DFT results

Task: estimate the LAK on r2SCAN geometries result for a Zn atom (neighbours O at 2.01, 2.02, 2.09 and 2.10 Å; H at 1.94 Å; nearest metal Ga at 2.89 Å; 1.94 Å from the defect) at interstitial H (charge 0; as H on metal; nearest metals Zn at 1.9 Å, In at 2.2 Å, Ga at 2.2 Å, Ga at 3.1 Å and Ga at 3.3 Å) in amorphous In-Ga-Zn oxide (In:Ga:Zn = 1:3:2) (remark: a learned potential made the glass; the structure isn't a minimum in HSE06; this form is never the stable one in HSE06).
Answer: spin-up minus spin-down s-electron count in the atomic PAW sphere -0.004 electrons, p spin population ρp inside the atom's PAW sphere 0.001 electrons and d contribution to the atomic spin moment inside the PAW sphere 0.025 electrons

Task: estimate the DFT-r2SCAN result for an O atom (neighbours Zn at 1.87 Å (which has 4 O), In at 2.03 Å (4 O), In at 2.09 Å (4 O); 2.02 Å from the defect) at an O vacancy holding one H (charge 0; as H on metal; the missing O was bonded to 3 In and 1 Zn; nearest metals In at 1.8 Å, Zn at 2.2 Å, In at 2.5 Å, In at 2.7 Å and In at 2.8 Å) in low-density non-crystalline InGaZnO4 (mass density 5.53 g/cm³) (remark: a learned potential made the glass; it may ionize in a larger cell; this form is never the stable one in HSE06).
Answer: spin-up minus spin-down s-electron count in the atomic PAW sphere 0.004 electrons and p spin population ρp inside the atom's PAW sphere 0.052 electrons

Q: What does HSE06 on r2SCAN geometries give for an O atom (neighbours Ga at 1.94 Å (which has 5 O), Ga at 1.97 Å (4 O), Ga at 2.13 Å (5 O), Zn at 2.28 Å (4 O); 1.9 Å from the defect) at an O vacancy (charge +1; the missing O was bonded to 1 Ga and 3 Zn; nearest metals Zn at 1.9 Å, Zn at 2.0 Å, Zn at 2.1 Å, Ga at 2.1 Å and Ga at 3.2 Å) in amorphous ternary oxide containing gallium and zinc in a mole ratio of 1 to 1 (remark: a learned potential made the glass; this form is never the stable one in HSE06)?
A: The spin-up minus spin-down s-electron count in the atomic PAW sphere is 0.010 electrons and the p spin population ρp inside the atom's PAW sphere is 0.048 electrons.

Task: estimate the DFT-r2SCAN result for a Ga atom (neighbours O at 1.94, 1.96, 1.97, 2.02 and 2.24 Å; H at 1.65 Å; nearest metal Ga at 2.94 Å; 1.65 Å from the defect) at an O vacancy holding one H (charge 0; as H on metal; the missing O was bonded to 3 Ga; nearest metals Ga at 1.7 Å, Ga at 1.8 Å, Ga at 1.9 Å, Ga at 3.3 Å and Ga at 3.3 Å) in amorphous Ga2O3 (remark: a learned potential made the glass; this form is never the stable one in HSE06).
Answer: spin-up minus spin-down s-electron count in the atomic PAW sphere 0.029 electrons, p spin population ρp inside the atom's PAW sphere 0.027 electrons and d contribution to the atomic spin moment inside the PAW sphere 0.007 electrons

Q: What does HSE06 on r2SCAN geometries give for an In atom (neighbours O at 2.07, 2.08, 2.18, 2.27 and 2.29 Å; nearest metal In at 3.12 Å; 4.51 Å from the defect) at an O vacancy (charge +1; the missing O was bonded to 3 In; nearest metals In at 2.0 Å, In at 2.1 Å, In at 2.5 Å, Zn at 3.4 Å and Ga at 3.5 Å) in amorphous In-Ga-Zn-O (In:Ga:Zn = 2:3:1) (remark: a learned potential made the glass; this form is never the stable one in HSE06)?
A: The spin-up minus spin-down s-electron count in the atomic PAW sphere is 0.005 electrons, the p spin population ρp inside the atom's PAW sphere is 0.001 electrons and the d contribution to the atomic spin moment inside the PAW sphere is 0.001 electrons.

Task: estimate the LAK on r2SCAN geometries result for an O atom (neighbours Zn at 1.97 Å (which has 4 O), Zn at 2.00 Å (4 O), Zn at 2.02 Å (5 O), In at 2.09 Å (4 O); 3.1 Å from the defect) at an O vacancy (charge +1; the missing O was bonded to 2 In and 2 Zn; nearest metals In at 2.0 Å, Zn at 2.1 Å, In at 2.2 Å, Zn at 2.9 Å and Zn at 3.5 Å) in amorphous In-Zn oxide (In:Zn = 1:2) (remark: a learned potential made the glass; it may ionize in a larger cell; this form is never the stable one in HSE06).
Answer: spin-up minus spin-down s-electron count in the atomic PAW sphere 0.005 electrons and p spin population ρp inside the atom's PAW sphere 0.038 electrons

Q: What does HSE06 on r2SCAN geometries give for an In atom (neighbours O at 2.09, 2.11, 2.16, 2.18 and 2.28 Å; H at 2.44 Å; nearest metal Ga at 3.14 Å; 2.11 Å from the defect) at an O vacancy holding two H (charge +1; as H2; the missing O was bonded to 1 In and 2 Ga; nearest metals Ga at 1.8 Å, In at 2.1 Å, Ga at 3.0 Å, Ga at 3.0 Å and Ga at 3.2 Å) in amorphous ternary oxide containing indium and gallium in a mole ratio of 1 to 1 (remark: a learned potential made the glass; it may ionize in a larger cell; this form is never the stable one in HSE06)?
A: The spin-up minus spin-down s-electron count in the atomic PAW sphere is 0.046 electrons, the p spin population ρp inside the atom's PAW sphere is 0.034 electrons and the d contribution to the atomic spin moment inside the PAW sphere is 0.010 electrons.

Q: What does LAK on r2SCAN geometries give for an O atom (neighbours Ga at 1.85 Å (which has 3 O), Zn at 2.01 Å (4 O), Zn at 2.06 Å (4 O), Zn at 2.08 Å (4 O); 2.84 Å from the defect) at an O vacancy (charge +1; the missing O was bonded to 2 Ga and 1 Zn; nearest metals Ga at 1.6 Å, Ga at 1.9 Å, Zn at 2.2 Å, Zn at 3.0 Å and Zn at 3.4 Å) in amorphous ternary oxide containing gallium and zinc in a mole ratio of 1 to 5 (remark: a learned potential made the glass; the structure isn't a minimum in HSE06; this form is never the stable one in HSE06)?
A: The spin-up minus spin-down s-electron count in the atomic PAW sphere is 0.003 electrons and the p spin population ρp inside the atom's PAW sphere is 0.051 electrons.

Task: estimate the DFT-r2SCAN result for an In atom (neighbours O at 2.12, 2.12, 2.15 and 2.36 Å; nearest metal Zn at 2.91 Å; 1.93 Å from the defect) with the most spin in its sphere at an O vacancy (charge +1; the missing O was bonded to 1 In and 3 Zn; nearest metals In at 1.9 Å, Zn at 2.0 Å, Zn at 2.1 Å, Zn at 2.3 Å and Zn at 3.4 Å) in amorphous ternary oxide containing indium and zinc in a mole ratio of 1 to 3 (remark: a learned potential made the glass; it may ionize in a larger cell; this form is never the stable one in HSE06).
Answer: spin-up minus spin-down s-electron count in the atomic PAW sphere 0.100 electrons, p spin population ρp inside the atom's PAW sphere 0.071 electrons and d contribution to the atomic spin moment inside the PAW sphere 0.003 electrons

Task: estimate the HSE06 on r2SCAN geometries result for an O atom (neighbours Ga at 1.86 Å (which has 3 O), Ga at 1.87 Å (4 O), Zn at 2.05 Å (4 O); 2.74 Å from the defect) at an O vacancy (charge +1; the missing O was bonded to 3 Ga; nearest metals Ga at 1.5 Å, Ga at 1.9 Å, Ga at 2.2 Å, Ga at 3.2 Å and Ga at 3.6 Å) in amorphous ternary oxide containing gallium and zinc in a mole ratio of 5 to 1 (remark: a learned potential made the glass; this form is never the stable one in HSE06).
Answer: spin-up minus spin-down s-electron count in the atomic PAW sphere 0.008 electrons and p spin population ρp inside the atom's PAW sphere 0.078 electrons

Task: estimate the DFT-r2SCAN result for an O atom (neighbours Ga at 1.91 Å (which has 4 O), Zn at 1.99 Å (5 O), Ga at 2.02 Å (5 O), Zn at 2.14 Å (4 O); 2.33 Å from the defect) at an O vacancy holding two H (charge +1; as two H on metals; the missing O was bonded to 3 Ga and 1 Zn; nearest metals Ga at 1.8 Å, Ga at 2.0 Å, Ga at 2.4 Å, Zn at 2.5 Å and Ga at 3.5 Å) in amorphous In-Ga-Zn oxide (In:Ga:Zn = 1:4:1) (remark: a learned potential made the glass; the structure isn't a minimum in HSE06; this form is never the stable one in HSE06).
Answer: spin-up minus spin-down s-electron count in the atomic PAW sphere 0.006 electrons and p spin population ρp inside the atom's PAW sphere 0.103 electrons

Task: estimate the LAK on r2SCAN geometries result for an O atom (neighbours Zn at 2.02 Å (which has 4 O), Zn at 2.03 Å (4 O), In at 2.21 Å (6 O), In at 2.31 Å (5 O); 3.19 Å from the defect) at an O vacancy (charge +1; the missing O was bonded to 2 In and 2 Zn; nearest metals In at 2.0 Å, Zn at 2.0 Å, In at 2.5 Å, Zn at 2.7 Å and Zn at 3.1 Å) in amorphous In-Ga-Zn-O (In:Ga:Zn = 5:1:6) (remark: a learned potential made the glass; it may ionize in a larger cell; this form is never the stable one in HSE06).
Answer: spin-up minus spin-down s-electron count in the atomic PAW sphere 0.006 electrons and p spin population ρp inside the atom's PAW sphere 0.034 electrons

Q: What does DFT-r2SCAN give for an In atom (neighbours O at 2.03, 2.10, 2.14, 2.24 and 2.35 Å; nearest metal In at 2.83 Å; 2.26 Å from the defect) at an O vacancy (charge +1; the missing O was bonded to 3 In; nearest metals In at 1.8 Å, In at 2.3 Å, In at 2.7 Å, In at 3.8 Å and In at 3.9 Å) in amorphous In-Ga-Zn oxide (In:Ga:Zn = 4:1:1) (remark: a learned potential made the glass; it may ionize in a larger cell; this form is never the stable one in HSE06)?
A: The spin-up minus spin-down s-electron count in the atomic PAW sphere is 0.040 electrons, the p spin population ρp inside the atom's PAW sphere is 0.026 electrons and the d contribution to the atomic spin moment inside the PAW sphere is 0.007 electrons.

Q: What does HSE06 on r2SCAN geometries give for an O atom (neighbours Zn at 1.91 Å (which has 4 O), Zn at 1.97 Å (4 O), In at 2.15 Å (5 O), In at 2.36 Å (6 O); 2.5 Å from the defect) at an O vacancy holding one H (charge 0; as H on metal; the missing O was bonded to 1 In, 1 Ga and 2 Zn; nearest metals In at 1.7 Å, In at 2.2 Å, In at 2.3 Å, Zn at 2.9 Å and Ga at 3.4 Å) in amorphous In-Ga-Zn oxide (In:Ga:Zn = 4:2:3) (remark: a learned potential made the glass; this form is never the stable one in HSE06)?
A: The spin-up minus spin-down s-electron count in the atomic PAW sphere is 0.003 electrons and the p spin population ρp inside the atom's PAW sphere is 0.038 electrons.

Task: estimate the LAK on r2SCAN geometries result for an O atom (neighbours Ga at 1.86 Å (which has 5 O), Ga at 1.93 Å (5 O), In at 2.16 Å (4 O); 3.34 Å from the defect) at an O vacancy (charge +1; the missing O was bonded to 2 In and 1 Ga; nearest metals In at 1.9 Å, Ga at 2.2 Å, In at 2.2 Å, Zn at 3.8 Å and In at 3.9 Å) in amorphous In-Ga-Zn-O (In:Ga:Zn = 2:1:1) (remark: a learned potential made the glass; this form is never the stable one in HSE06).
Answer: spin-up minus spin-down s-electron count in the atomic PAW sphere 0.003 electrons and p spin population ρp inside the atom's PAW sphere 0.048 electrons

Q: What does HSE06 on r2SCAN geometries give for a Zn atom (neighbours O at 1.92, 1.99, 2.06 and 2.11 Å; H at 1.67 Å; nearest metal Zn at 2.82 Å; 1.67 Å from the defect) at interstitial H (charge 0; as H on metal; nearest metals Zn at 1.7 Å, Zn at 1.7 Å, Ga at 2.7 Å, Zn at 3.1 Å and In at 3.2 Å) in amorphous In-Ga-Zn-O (In:Ga:Zn = 1:1:2) (remark: a learned potential made the glass; the structure isn't a minimum in HSE06; this form is never the stable one in HSE06)?
A: The spin-up minus spin-down s-electron count in the atomic PAW sphere is -0.014 electrons, the p spin population ρp inside the atom's PAW sphere is 0.006 electrons and the d contribution to the atomic spin moment inside the PAW sphere is 0.081 electrons.

Task: estimate the DFT-r2SCAN result for an H atom (neighbours Zn at 1.59 Å (which has 3 O), Zn at 1.73 Å (4 O), Ga at 2.13 Å (3 O); nearest O at 2.43 and 2.59 Å) at an O vacancy holding one H (charge 0; as H on metal; the missing O was bonded to 1 Ga and 2 Zn; nearest metals Ga at 1.7 Å, Zn at 1.8 Å, Zn at 2.2 Å, Zn at 2.6 Å and Ga at 3.2 Å) in amorphous In-Ga-Zn oxide (In:Ga:Zn = 1:3:6) (remark: a learned potential made the glass; this form is never the stable one in HSE06).
Answer: spin-up minus spin-down s-electron count in the atomic PAW sphere 0.054 electrons

Task: estimate the HSE06 on r2SCAN geometries result for a Ga atom (neighbours O at 1.86, 1.89, 1.95, 1.95 and 1.99 Å; nearest metal Ga at 2.81 Å; 4.81 Å from the defect) at an O vacancy (charge +1; the missing O was bonded to 2 Ga and 1 Zn; nearest metals Zn at 1.9 Å, Ga at 2.1 Å, Ga at 2.3 Å, Ga at 3.5 Å and Zn at 3.8 Å) in amorphous ternary oxide containing gallium and zinc in a mole ratio of 2 to 1 (remark: a learned potential made the glass; this form is never the stable one in HSE06).
Answer: spin-up minus spin-down s-electron count in the atomic PAW sphere 0.002 electrons, p spin population ρp inside the atom's PAW sphere 0.002 electrons and d contribution to the atomic spin moment inside the PAW sphere 0.001 electrons

Task: estimate the HSE06 on r2SCAN geometries result for an In atom (neighbours O at 2.09, 2.18, 2.20, 2.22 and 2.23 Å; nearest metal Ga at 3.26 Å; 2.3 Å from the defect) at an O vacancy (charge +1; the missing O was bonded to 2 In and 1 Ga; nearest metals Ga at 1.9 Å, In at 2.2 Å, In at 2.3 Å, Zn at 2.9 Å and In at 3.7 Å) in amorphous In-Ga-Zn-O (In:Ga:Zn = 1:2:1) (remark: a learned potential made the glass; this form is never the stable one in HSE06).
Answer: spin-up minus spin-down s-electron count in the atomic PAW sphere 0.008 electrons, p spin population ρp inside the atom's PAW sphere 0.007 electrons and d contribution to the atomic spin moment inside the PAW sphere 0.004 electrons

Task: estimate the HSE06 on r2SCAN geometries result for an O atom (neighbours In at 2.05 Å (which has 4 O), In at 2.13 Å (6 O), In at 2.16 Å (5 O); 2.76 Å from the defect) at an O vacancy (charge +1; the missing O was bonded to 2 In and 1 Ga; nearest metals In at 1.9 Å, In at 2.1 Å, Ga at 2.3 Å, In at 3.3 Å and In at 3.7 Å) in amorphous In-Ga-Zn-O (In:Ga:Zn = 3:1:2) (remark: a learned potential made the glass; it may ionize in a larger cell; this form is never the stable one in HSE06).
Answer: spin-up minus spin-down s-electron count in the atomic PAW sphere 0.006 electrons and p spin population ρp inside the atom's PAW sphere 0.054 electrons

Task: estimate the HSE06 on r2SCAN geometries result for a Ga atom (neighbours O at 1.85, 1.88 and 1.91 Å; H at 1.57 Å; nearest metal In at 3.18 Å; 1.56 Å from the defect) at an O vacancy holding one H (charge 0; as H on metal; the missing O was bonded to 1 In and 2 Ga; nearest metals Ga at 1.9 Å, In at 2.1 Å, Ga at 2.1 Å, Ga at 3.1 Å and Ga at 3.6 Å) in amorphous In-Ga oxide (In:Ga = 1:5) (remark: a learned potential made the glass; this form is never the stable one in HSE06).
Answer: spin-up minus spin-down s-electron count in the atomic PAW sphere 0.012 electrons, p spin population ρp inside the atom's PAW sphere 0.020 electrons and d contribution to the atomic spin moment inside the PAW sphere 0.002 electrons

Task: estimate the LAK on r2SCAN geometries result for an H atom (neighbours Zn at 1.61 Å (which has 3 O), Zn at 1.68 Å (3 O); nearest O at 2.61 and 2.89 Å) at an O vacancy holding one H (charge 0; as H on metal; the missing O was bonded to 1 Ga and 3 Zn; nearest metals Ga at 2.0 Å, Zn at 2.0 Å, Zn at 2.3 Å, Zn at 2.6 Å and Ga at 3.5 Å) in amorphous ternary oxide containing gallium and zinc in a mole ratio of 1 to 2 (remark: a learned potential made the glass; this form is never the stable one in HSE06).
Answer: spin-up minus spin-down s-electron count in the atomic PAW sphere 0.006 electrons

Task: estimate the DFT-r2SCAN result for an O atom (neighbours Ga at 1.80 Å (which has 3 O), Ga at 1.88 Å (5 O), Zn at 2.05 Å (4 O); 1.83 Å from the defect) at an O vacancy (charge +1; the missing O was bonded to 1 In, 1 Ga and 1 Zn; nearest metals Zn at 2.1 Å, In at 2.4 Å, Ga at 2.4 Å, Ga at 2.6 Å and Zn at 3.2 Å) in amorphous In-Ga-Zn oxide (In:Ga:Zn = 3:2:1) (remark: a learned potential made the glass; this form is never the stable one in HSE06).
Answer: spin-up minus spin-down s-electron count in the atomic PAW sphere 0.005 electrons and p spin population ρp inside the atom's PAW sphere 0.063 electrons

Q: What does DFT-r2SCAN give for an In atom (neighbours O at 2.09, 2.13 and 2.15 Å; H at 2.02 Å; nearest metal Zn at 2.96 Å; 1.73 Å from the defect) with the most spin in its sphere at an O vacancy holding one H (charge 0; as H on metal; the missing O was bonded to 3 In; nearest metals In at 1.7 Å, Zn at 2.4 Å, In at 2.5 Å, Zn at 2.5 Å and Zn at 3.2 Å) in amorphous ternary oxide containing indium and zinc in a mole ratio of 2 to 1 (remark: a learned potential made the glass; the structure isn't a minimum in HSE06; it may ionize in a larger cell; this form is never the stable one in HSE06)?
A: The spin-up minus spin-down s-electron count in the atomic PAW sphere is 0.106 electrons, the p spin population ρp inside the atom's PAW sphere is 0.102 electrons and the d contribution to the atomic spin moment inside the PAW sphere is 0.004 electrons.